Calculated properties

At the DFT (PBEsol) level, a single adsorbed Ru atom on Ru(0001) surface-alloyed with Co to 25% of the top layer (remark: the added element's arrangement is assumed) shows a nearest-neighbor Ru distance at the saddle point of the minimum-barrier hop of 2.28 Å, an adatom height at the transition state of the easiest hop, relative to the clean surface's outermost atom of 1.71 Å, a Bader charge at the saddle point of the lowest-barrier hop of -0.07 e and a size of the adatom's Hirshfeld spin moment at the activated state of the easiest hop of 0.62 Bohr magnetons.